Simulation summary

Formula, Case, Theory, Remark, Shortest bond length O-Ru [Å], Longest bond length O-Ru [Å], Bond length O-Ru (to the adsorbate) [Å]
"O-precovered Ru(0001) (0.25 ML, hcp sites, 2×2)", "surface O atom (bonded to 3 Ru, and to Ru of the adsorbate; 0.2 Å above the adsorbate-free surface's top heavy atom) beside the adsorbed product of the step RuCp2 → Ru(C5H5)* + C5H5*, adsorption density 0.99 nm⁻²", r2SCAN+rVV10, the product may have lower forms, 2.04, 2.07, 1.98